First-principles data

Compound  Space group  Case  Theory  Remark  Result
amorphous Ga-Zn oxide (Ga:Zn = 1:1)  -  Zn atom (bonded to 4 O; 3.55 Å from the defect) at an O vacancy (charge +2; the missing O was bonded to 4 Zn; nearest metals Zn at 1.8 Å, Zn at 2.1 Å, Zn at 2.4 Å, Zn at 2.5 Å and Ga at 3.0 Å)  r2SCAN  such values missed their lab check; a learned potential made the glass  ⁶⁷Zn NQCC (C_Q) 21.7 MHz; quadrupolar asymmetry 0.81
CoAl  Pm$\bar{3}$m  random vacancies on the Al sublattice, 2.8 per 100 lattice sites, i.e. 6% of the Al sublattice, ferromagnetic initialization  PBEsol  -  electronic density of states at the Fermi energy, N(E$_{F}$) 0.28 states/(eV atom)
hydroxylated α-Al2O3(1-102), with 4.1 terminal OH and 4.1 bridging OH per nm², after adsorbing 4.9 HF per nm²  -  removal of one surface atom as AlF3(g), 1.22 nm² supercell  r2SCAN+rVV10  not checked against measurements; an upper bound; the starting surface has a lower form  removal energy of the most easily removed site found, with surface species providing any ligands 5.23 eV
amorphous GeSe2  -  reaction Ge-Se + HBr → Ge-Br + H-Se of one molecule with one Ge-Se bond, at one 2.65 Å bond picked as typical, with the attacked Ge bonded to 3 Se, and the leaving Se to 3 Ge at angles of 97° and 105° to the bond  transition-state theory on r2SCAN+rVV10  not checked against measurements; a learned potential made the glass; may be several orders of magnitude too high; the attacked bond doesn't fully break; no tunnelling or back reaction  decadic logarithm of the rate coefficient in s⁻¹ for a molecule in the site neighbouring the bond at 25 °C -3.7; log10 of the reaction rate per bond in s⁻¹ at 25 °C, in equilibrium with the gas at 1 bar -12.8
pristine Ge(100) in the p(2×2) buckled-dimer reconstruction after an uptake of 12.5 Cl atoms nm⁻²  -  recoil ejection of Cl from the surface, chlorine at the very top of the slab, attached through 1 Cl–Ge bond, recoiling perpendicularly outward, 0 K, 1.28 nm² cell  r2SCAN molecular dynamics  this method missed its lab check on differences between elements' cohesive energies; from the kinematics of one elastic head-on hit from behind, so not a sputtering threshold  min. He ion impact energy for threshold recoil 12.5 eV; min. Ne ion impact energy for threshold recoil 4.92 eV; min. Ar ion impact energy for threshold recoil 4.57 eV; min. Kr ion impact energy for threshold recoil 5.44 eV; min. Xe ion impact energy for threshold recoil 6.79 eV; critical electron-beam energy for recoil ejection 68.9 keV
gas-phase ion-pair formation e⁻ + YEt2(NH2) → YEt2⁺ + NH2⁻ + e⁻  -  -  B2GP-PLYP-D3(BJ)//ωB97X-D3(BJ)  not checked against measurements  thermochemical threshold E$_{th}$(0 K) 8.75 eV
Si$_{0.5}$Ge$_{0.5}$(100)-(2×1), with one H on each dimer atom, after adsorbing 3.3 HCl per nm²  -  1.23 nm² supercell  r2SCAN+rVV10  a rebuilt layer, which a real surface needn't reach; from a provisional projection; one random arrangement of the alloy  mean ICOHP of the intact back bonds to Ge, Si before the modification (surface Ge bonded to 1 H of the added atoms) -5.30 eV; mean ICOHP of the intact back bonds to Ge, Si after the modification (surface Ge bonded to 1 H of the added atoms) -5.44 eV
bare Cu(111)  -  W atom (in ClO2W; bonded to 2 O and Cl, and to Cu of the surface) of reacted WO2Cl2 (split into ClO2W (on Cu) and Cl (on Cu)), coverage 1.14 per nm²  PBEsol ΔSCF on r2SCAN+rVV10 geometries  not checked against measurements; other products may be lower; less sure for a transition metal in a compound  W 4f7/2 CLS (reference: W bonded to 2 O and 2 Cl in WO$_{2}$Cl$_{2}$ gas, adsorbate-free surface WF added) -4.18 eV
the reaction Ni(CH2CHCH2)(Cp)* → Ni(Cp)* + CH2CHCH2* on Ni-terminated δ-Ni2Si(100) (axes b < a < c) precovered with 5.7 CH3 per nm²  -  1.05 nm² cell  harmonic transition-state theory on r2SCAN+rVV10//rev-vdW-DF2  the same calculation in rev-vdW-DF2 missed its lab check on clean surfaces' barriers; the layer rearranges into a higher form than its reference, and a lower one may exist; may be too fast, as any rise to the separated fragments isn't counted  log10 k$_{f}$(200 °C) in s⁻¹ -3.1; log10 k$_{f}$(300 °C) in s⁻¹ -0.4; log10 k$_{f}$(400 °C) in s⁻¹ 1.5; log10 of the unblocked reaction probability per gas-surface encounter at 300 °C (no blocking by the layer) -11.4
dissociation of adsorbed Zr(C$_{2}$H$_{5}$)F$_{3}$ into adsorbed ZrF$_{3}$ and C$_{2}$H$_{5}$ on the Al-terminated (110) surface of D0₂₃ ZrAl$_{3}$  -  -  r2SCAN+rVV10//rev-vdW-DF2  this method puts whole depositions too far uphill  surface reaction energy ΔE, each adsorbate in its own cell 0.65 eV
clean MgO(100) slab  -  N atom (bonded to 2 C and Hf, and to Mg of the surface; one of 3 alike) of intact adsorbed Hf(NEtMe)4, surface concentration Γ = 0.71 nm⁻²  HSE06 ΔSCF on r2SCAN+rVV10 geometries  its lab check passed, but had no case like this  N 1s core ionization energy (relative to the vacuum level of the surface with no adsorbate, calibrated using one experimental peak) 402.33 eV
oxidative addition [Rh(Me-amd)(CO)$_{2}$] + CH$_{3}$OH → [RhH(Me-amd)(CH$_{3}$O)(CO)$_{2}$] in the gas phase  -  Me-amd: N,N'-dimethylacetamidinate  transition-state theory with Eckart tunneling on ωB97M-V//ωB97X-D3(BJ)  this method missed its lab check on rates; may be far slower at low pressure  decadic logarithm of the reaction rate constant in cm³ per molecule per second at 100 °C in the high-pressure limit -39.2; decadic logarithm of the reaction rate constant in cm³ per molecule per second at 200 °C in the high-pressure limit -34.1; decadic logarithm of the reaction rate constant in cm³ per molecule per second at 300 °C in the high-pressure limit -30.7; decadic logarithm of the reaction rate constant in cm³ per molecule per second at 400 °C in the high-pressure limit -28.2
amorphous Ga-Zn mixed oxide with a molar Ga-to-Zn ratio of 5:1  -  O atom (bonded to 3 Ga; 3.04 Å from the defect) at interstitial H (charge -1; as a hydroxyl; nearest metals Zn at 2.5 Å, Ga at 2.5 Å, Ga at 2.5 Å, Ga at 2.6 Å and Ga at 2.8 Å)  r2SCAN  such values missed their lab check; a learned potential made the glass; metals trap two of the electrons; includes a lasting rearrangement of the glass  ¹⁷O quadrupole coupling constant (C_Q) 4.80 MHz; quadrupolar asymmetry 0.64
adsorbate-free 4H-SiC(11$\bar{2}$0) surface  -  N atom (bonded to 2 H and C, and to Si of the surface) of intact adsorbed aniline, surface concentration Γ = 0.93 nm⁻²  r2SCAN on r2SCAN+rVV10 geometries  -  Bader effective charge of nitrogen in the ground state -1.35 e; net Bader charge of the core-ionized nitrogen atom, core-hole charge included -1.33 e; extra electrons in the adsorbate's Bader volumes with the core hole relative to the ground state (overestimate of charge transfer) 0.37
reaction Ti(N(CH3)2)2Cl2* → Ti(N(CH3)2)2Cl* + Cl* on Al-terminated γ-TiAl(110) precovered with 3.7 CH3CH(CH2)CH3 per nm²  -  supercell area of 1.37 nm²  rev-vdW-DF2  this method missed its lab check on clean surfaces' barriers; the surface itself rearranges; the layer rearranges into a higher form than its reference, and a lower one may exist; may include a further rebuilding of the surface; getting through the layer probably has a higher barrier  E$_{TS}$ − E$_{IS}$, with the adsorbed reactant as initial state 1.82 eV; transition-state level on the energy profile, with the gas-phase reactant as zero 1.28 eV
wurtzite GaN  P63mc  Cd on Ga's site next to a vacancy of N, charge +1, spin 1/2, about Cs symmetry, nucleus: Ga with 4 N at 1.93 to 1.99 Å, 6.23 Å from the atom with the most spin, mean of 2 alike  DD-PBE0 on HSE06 geometries  this charge is never the stable one  e²qQ/h for ⁶⁹Ga 12.7 MHz; Voronoi atomic spin population ρ 0.004 electrons
reaction Ti(CH3)(NH3)Cp2* → Ti(CH3)Cp2* + NH3* on N/Ti-terminated TiN(100)  -  -  RPBE//rev-vdW-DF2  -  E$_{TS}$ − E$_{IS}$, with the adsorbed reactant as initial state 0.44 eV
oxidative attack of aqueous H$_{2}$O$_{2}$, together with NH$_{3}$, on the Si–Ge bond of the SiGe model cluster SiH(GeH$_{3}$)(OH)-GeH$_{3}$  -  extra explicit H2O: 3, etchant: 1 M and preassociated, oxidation: multistep  PBE0-D3(BJ)/SMD//B3LYP-D4  this method missed its lab check  Gibbs free energy of the reactant complex relative to the separated reactants at 25 °C 12.7 kJ/mol; Gibbs energy of activation for TS1 measured from the separated reactants (Si-O formation and H transfer, 25 °C) 38.3 kJ/mol; Gibbs free energy of the intermediate (adduct) relative to the separated reactants at 25 °C 34.0 kJ/mol; Gibbs free energy of TS2 (Ge–O bond formation, Si–Ge and O–O bond cleavage, H transfer) relative to the separated reactants at 25 °C 35.9 kJ/mol; Gibbs free energy change from the separated reactants to the product complex at 25 °C -418.5 kJ/mol
bare h-La$_{2}$O$_{3}$(0001) slab  -  reaction La* + 3 Htfac(g) → La vacancy holding 3 H + La(tfac)3(g) (tfac = trifluoroacetylacetonate) at a top La atom (originally bonded to 6 O), 1.20 nm² supercell  rev-vdW-DF2//r2SCAN+rVV10  r2SCAN+rVV10 missed its lab check on which materials etch  ΔE$_{rxn}$ per atom removed (overall reaction) -1.85 eV
amorphous In-Ga-Zn oxide (In:Ga:Zn = 1:4:1)  -  12 In atoms, defect-free, quenched sample 6  r2SCAN  such values missed their lab check, which had only other elements; a learned potential made the glass  mean absolute C_Q(¹¹⁵In) (all sites) 178 MHz; mean abs(C_Q) of ¹¹⁵In (6 sites, In–O CN = 5) 188 MHz; mean abs(C_Q) of ¹¹⁵In (4 sites, In–O CN = 6) 162 MHz
amorphous In-Ga oxide (In:Ga = 1:2)  -  O atom (bonded to 2 In and 1 Ga; 3.08 Å from the defect) at an O vacancy (charge +2; the missing O was bonded to 2 In and 2 Ga; nearest metals Ga at 2.3 Å, In at 2.4 Å, Ga at 2.4 Å, In at 2.4 Å and Ga at 3.3 Å)  HSE06 on r2SCAN geometries  such values missed their lab check; a learned potential made the glass  ¹⁷O quadrupole coupling constant (C_Q) 5.40 MHz
H–Si(100)(2×1) with one Si–H bond per dimer atom  -  band of the C-C stretch of CH bonded to two C and Hf (mixed with the bend of CH bonded to two C and Hf; the 2nd highest in wavenumber of 3 such; 5 modes per cell) at the reacting site after the step Si-H* + Hf(MeCp)2Me(OMe) → Si-Hf(MeCp)2(OMe)* + CH4, 1.2 nm² surface cell  PBEsol  the product may have lower forms  average interatomic distance in the bonds that stretch 1.419 Å
CH3CH(CH2)CH3 adsorbed on Al/Cu-terminated θ-CuAl2(101)  -  -  rev-vdW-DF2  this method missed its lab check  formation energy with CH$_{4}$(g) and H$_{2}$(g) as reference states 2.03 eV
extra yttrium atom in sp² amorphous BN  -  midgap Fermi level  r2SCAN  not checked against measurements; the glass is a bond-switching model  most stable charge state 1 e